Computed values

## orthorhombic Ag$_{3}$PSe$_{4}$(010)/wurtz-stannite Cu$_{2}$HgSiSe$_{4}$(010) interface
r2SCAN+rVV10 results
work of separation: 0.60 J/m²
shortest distance across: 2.42 Å
interface dipole: 0.15 eV

## tetragonal NbPd$_{3}$(112)/rhombohedral MgPSe$_{3}$(0001) interface
r2SCAN+rVV10 results
remark: this method failed a lab check: work of separation
work of separation: 1.28 J/m²

## cubic Sr$_{3}$SnO(110)/hexagonal Ti$_{3}$Se$_{4}$(10$\bar{1}$0) interface
r2SCAN+rVV10 results
work of separation: 1.11 J/m²
shortest distance across: 2.99 Å
contact potential: -2.69 eV

## cubic RuGe(110)/orthorhombic Ag$_{2}$GeO$_{3}$(001) interface
r2SCAN+rVV10 results
work of separation: 2.03 J/m²
shortest distance across: 1.83 Å
interface dipole: -0.98 eV

## α2-Ti$_{3}$Al(0001)/rhombohedral Bi$_{2}$Te$_{3}$(0001) interface
r2SCAN+rVV10 results
remark: this method failed a lab check: work of separation
work of separation: 2.10 J/m²

## cubic PbTe(111)/orthorhombic InS(010) interface
r2SCAN+rVV10 results
work of separation: 0.46 J/m²
shortest distance across: 2.82 Å
interface dipole: -1.83 eV

## F-43m InP(110) on F-43m GaAs(110)
r2SCAN+rVV10 results
work of separation: 1.74 J/m²
shortest distance across: 2.35 Å
interface dipole: -0.05 eV

## Ru-terminated RuSi(111)–Ni(111) interface
r2SCAN+rVV10 results
remark: this method failed its lab check
work of separation: 3.60 J/m²
work of adhesion (at most twice the metal's surface energy): 3.60 J/m²
contact angle: 63 degrees

## Cu(111) on Na2O(110) (antifluorite structure)
r2SCAN+rVV10 results
remark: this method failed a lab check: a work of adhesion's change between two substrates
work of separation: 1.05 J/m²
work of adhesion (at most twice the metal's surface energy): 1.05 J/m²
contact angle: 116 degrees

## hexagonal Cd(10$\bar{1}$0)/tetragonal Zr$_{3}$Te(100) interface
r2SCAN+rVV10 results
work of separation: 2.03 J/m²
shortest distance across: 2.98 Å
contact potential: 0.94 eV

## tetragonal Sn(110)/trigonal HfS$_{2}$(0001) interface
r2SCAN+rVV10 results
remark: this method failed a lab check: work of separation
work of separation: 0.34 J/m²

## cubic VN(100)/hexagonal ScTe(10$\bar{1}$1) interface
r2SCAN+rVV10 results
work of separation: 1.72 J/m²
shortest distance across: 2.10 Å
contact potential: 0.14 eV

## I41/amd GdVO4(100) on R3m InSe(0001)
r2SCAN+rVV10 results
work of separation: 0.30 J/m²
shortest distance across: 3.09 Å
interface dipole: 0.15 eV

## B-terminated ScB$_{2}$(11$\bar{2}$1)–Sb(0001) interface
r2SCAN+rVV10 results
work of separation: 1.17 J/m²
contact angle: 0 degrees
spacing: 1.95 Å

## hexagonal TaSi$_{2}$(10$\bar{1}$1)/hexagonal WC(10$\bar{1}$0) interface
r2SCAN+rVV10 results
work of separation: 4.09 J/m²
shortest distance across: 1.89 Å
contact potential: -0.84 eV

## rock-salt ErAs(100)/hexagonal NbB$_{2}$(10$\bar{1}$1) interface
r2SCAN+rVV10 results
work of separation: 1.53 J/m²
shortest distance across: 2.18 Å
contact potential: -0.33 eV